Task: estimate the WC result for substitutional silicon on the aluminum site in La3TiAlS7 (No. 173) (1 in 4) (remark: doubtful: it includes the strain energy of another functional's geometry).
Answer: energy of substitution 1.43 eV

Task: estimate the LDA result for substitutional tin on the antimony site (site 3 of 3) in In3Ga2Sb5 (No. 22) (1 in 15) (remark: doubtful: it includes the strain energy of another functional's geometry).
Answer: energy of substitution 0.70 eV

Q: What does PBEsol give for Ca substituting for Mg in chalcopyrite MgSiAs2 (I-42d) (1 in 16)?
A: The energy of substitution is -0.42 eV.

Task: estimate the r2SCAN+rVV10 result for substitutional selenium on the copper site in chalcopyrite CuGaTe2 (No. 122) (1 in 16) (remark: doubtful: it includes the strain energy of another functional's geometry).
Answer: energy of substitution 2.08 eV

Task: estimate the HSE06 result for substitutional selenium on the fluorine site (next to 1 Hf and 1 Li) in Li2CaHfF8 (No. 82) (1 in 32).
Answer: energy of substitution 6.97 eV

Q: What does HSE06 give for substitutional bismuth on the polonium site (6-fold site) in RaPo3 (No. 127) (1 in 24) (remark: doubtful: it includes the strain energy of another functional's geometry)?
A: The energy of substitution is 1.20 eV.

Q: What does r2SCAN+D3(BJ) give for substitutional chlorine on the tellurium site in stannite Cu2HgSnTe4 (1 in 16)?
A: The energy of substitution is -0.35 eV.

Task: estimate the PBEsol result for Fe substituting for Si in Cu2HgSiS2Se2 (Fmm2) (1 in 4).
Answer: energy of substitution 1.14 eV